Calculated properties

compound	symmetry	lab value	method	bulk elastic modulus [GPa]
MnFe2Co	I4/mmm	-	r²SCAN	151
monoclinic CuTi2O5	C2/c	-	r2SCAN+U	174
tetragonal Ir5In2Sn5	I4mm	-	r²SCAN	155
rhombohedral Hf2Mn3Ir	R-3m	-	r²SCAN	140
tetragonal HfO2	-	HfO2 (PbCl2 type, Pnma): bulk modulus = 340 GPa	r2SCAN+rVV10	210
B1 SnC	-	-	r2SCAN+rVV10	154
MgAl5O8	F-43m	-	r²SCAN	194
monoclinic GeTe2	P2_1/c	-	r2SCAN+rVV10	12
Au6Cd8Al	R-3	-	r²SCAN	90
HoFe2Si2	I4/mmm	-	r²SCAN	132
cubic MnFeCo2	Fm-3m	-	r²SCAN	200
monoclinic GaAl2N3	Cm	-	r²SCAN	206
tetragonal BaY2PdO5	P4/mbm	-	r²SCAN	146
triclinic Mn7(PO4)6	P-1	-	r2SCAN+U	75
orthorhombic HgZn2S3	Fdd2	-	r2SCAN+rVV10	74
γ-Mg2SiO4	-	bulk modulus = 183 GPa (spinel)	r2SCAN+U	192